Computed values

## α-quartz SiO2(0001) with 9.7 geminal silanols per nm², etch step (*O)2Si(OH)2 + HF(g) + NH3(g) → (*O)SiF(OH)2 + *OH + NH3(g) (HF breaking the Si-O back bond, with NH3 as the proton's relay), 1.44 nm² cell
rev-vdW-DF2//r2SCAN+rVV10 results
remark: r2SCAN+rVV10 missed its lab check on barriers; a better way to the gas may need less; a lower path may exist
overall barrier (largest rise from any state to a later one, desorption included): 1.79 eV